* MoWO4 (P-6m2): PET-OMAD-S+D3(BJ) (machine-learned potential) (remark: doubtful: the cell and its end members may not have kept one structure) mixing energy relative to WO₂ and MoO₂ in the P63/mmc structure 0.227 meV per atom
* hexagonal ordered Mo₀.₇₅W₀.₂₅O₂ (P6̄m2, #187): PET-OMAD-S+D3(BJ) (machine-learned potential) (remark: doubtful: the cell and its end members may not have kept one structure) mixing energy relative to WO₂ and MoO₂ in the P63/mmc structure 0.199 meV per atom
* hexagonal ordered Mo₀.₂₅W₀.₇₅O₂ (P6̄m2, #187): PBE+D3(BJ) (remark: doubtful: the cell and its end members may not have kept one structure) mixing energy relative to WO₂ and MoO₂ in the P63/mmc structure 0.256 meV per atom